First-principles data

1. amorphous Ga-Zn oxide (Ga:Zn = 1:1), O atom (bonded to 1 Ga and 3 Zn; to 3 Zn without the defect; 3.10 Å from the defect) at an O vacancy holding two H (charge +2; as one H on metal and a hydroxyl; the missing O was bonded to 2 Ga and 1 Zn; nearest metals Zn at 1.7 Å, Ga at 1.8 Å, Ga at 3.0 Å, Ga at 3.1 Å and Ga at 3.6 Å): r²SCAN (remark: not checked against measurements; a learned potential made the glass; includes a lasting rearrangement of the glass; without the cell's charged background, about 0.2 eV higher per unit of positive charge; with the core hole its sign may differ) initial-state O 1s core-level shift (CLS) from the mean O binding energy in the defect-free film 0.62 eV, O 1s binding energy shift in the initial-state approximation, relative to the same atom without the defect 1.14 eV
2. amorphous In-Ga oxide (In:Ga = 1:5), O atom (neighbours Ga at 1.86 Å (which has 4 O), Ga at 1.92 Å (5 O), In at 2.12 Å (5 O); 3.59 Å from the defect) at an O vacancy (charge 0; the missing O was bonded to 1 In and 2 Ga; nearest metals Ga at 1.5 Å, In at 1.8 Å, Ga at 2.3 Å, Ga at 3.2 Å and Ga at 3.4 Å): r²SCAN (remark: not checked against measurements; a learned potential made the glass; with the core hole its sign may differ) initial-state O 1s core-level shift (CLS) from the mean O binding energy in the defect-free film 0.00 eV, O 1s binding energy shift in the initial-state approximation, relative to the same atom without the defect -0.56 eV
3. amorphous indium gallium oxide with an atomic In:Ga ratio of 2:1, O atom (bonded to 2 In and 2 Ga; 3.54 Å from the defect) at two interstitial H from a split H2 (charge 0; as one H on metal and a hydroxyl; the metals nearest to either H are In at 1.8 Å, Ga at 2.6 Å, In at 2.7 Å, In at 2.7 Å and In at 2.8 Å): r²SCAN (remark: not checked against measurements; a learned potential made the glass; with the core hole its sign may differ) initial-state O 1s core-level shift (CLS) from the mean O binding energy in the defect-free film 0.25 eV, O 1s binding energy shift in the initial-state approximation, relative to the same atom without the defect -0.03 eV